{"compound": "gaseous SnH3(vinyl)⁺", "system": "doublet, rearranged, cation of: trihydrido(vinyl)tin", "method": "ωB97X-D3(BJ)", "smallest Sn–H separation [Å]": 1.697, "smallest Sn–C separation [Å]": 2.479}
{"compound": "gaseous SnH3(OH)", "system": "name: trihydrido(hydroxo)tin", "method": "ωB97X-D3(BJ)", "center-to-ligand d_min(Sn–H) [Å]": 1.693, "longest Sn(center)–H(ligand) distance [Å]": 1.704, "internuclear separation R(Sn–O) [Å]": 1.969, "smallest angle subtended at tin by two bonded hydrogen atoms [deg]": 111, "largest ∠H–Sn–H [deg]": 113, "smallest H–Sn–O valence angle [deg]": 103}
{"compound": "gaseous SnH3(NMe2)", "method": "PBE0-D3(BJ)", "shortest Sn-H bond length (center to ligand) [Å]": 1.707, "longest Sn–H distance from central atom to ligand [Å]": 1.721, "Sn-N bond length (central atom to ligand) [Å]": 2.032, "intrinsic atomic orbital (IAO) charge of the central Sn atom [e]": 0.82, "QTAIM atomic charge q(Sn) at the central atom [e]": 1.59}
{"compound": "gaseous SnH3(NMe2)⁻", "system": "doublet, anion of: (dimethylamido)trihydridotin", "method": "ωB97X-D3(BJ)", "remark": "the ion is at best metastable", "center-to-ligand d_min(Sn–H) [Å]": 1.754, "longest Sn(center)–H(ligand) distance [Å]": 1.858, "internuclear separation R(Sn–N) [Å]": 2.244, "smallest angle subtended at tin by two bonded hydrogen atoms [deg]": 96, "largest ∠H–Sn–H [deg]": 105, "smallest H–Sn–N valence angle [deg]": 91}
{"compound": "gaseous SnH2(PH3)⁻", "system": "doublet, in loosely held pieces, anion of: dihydrido(phosphine)tin", "method": "ωB97X-D3(BJ)", "smallest Sn–H separation [Å]": 1.799, "internuclear separation R(Sn–P) [Å]": 3.959}
{"compound": "gaseous SnH3(NEt2)", "system": "name: (diethylamido)trihydridotin", "method": "ωB97X-D3(BJ)", "center-to-ligand d_min(Sn–H) [Å]": 1.703, "longest Sn(center)–H(ligand) distance [Å]": 1.714, "internuclear separation R(Sn–N) [Å]": 2.025, "smallest angle subtended at tin by two bonded hydrogen atoms [deg]": 109, "largest ∠H–Sn–H [deg]": 111, "smallest H–Sn–N valence angle [deg]": 105}